Simulation summary

We ran DFT-r2SCAN on an In atom (neighbours O at 2.16, 2.17, 2.19 and 2.28 Å; H at 1.76 Å; nearest metal Zn at 3.07 Å; 1.76 Å from the defect) at interstitial H (charge -1; as H on metal; nearest metals In at 1.8 Å, Zn at 2.1 Å, In at 2.8 Å, Ga at 3.1 Å and Zn at 3.3 Å) in InGaZnO4 (amorphous, quench rate = 270 K/ps) (remark: not checked against measurements; a learned potential made the glass; usually not the lowest form at this charge; includes a lasting rearrangement of the glass; without the cell's charged background, about 0.2 eV higher per unit of positive charge; with the core hole its sign may differ) and found that its In 1s binding energy shift without final-state effects, relative to the In average in the defect-free film is 0.24 eV and its In 1s binding energy shift in the initial-state approximation, relative to the same atom without the defect is -0.01 eV.